Crystal & System & Theory & Bond-breaking Ge···H distance [Å] & Ge-H Mayer bond order (breaking bond) & Bond-breaking H···N distance [Å] & H-N Mayer bond order (breaking bond) & Ge-N distance (forming bond) [Å] & Mayer bond order between the bond-forming Ge and N atoms \\
\hline
TS of the protolysis GeH$_{4}$(g) + HN(CH$_{3}$)$_{2}$(g) → GeH$_{3}$N(CH$_{3}$)$_{2}$(g) + H$_{2}$(g) & along the singlet reaction coordinate & ωB97X-D3(BJ) & 2.13 & 0.41 & 1.18 & 0.51 & 1.98 & 0.64 \\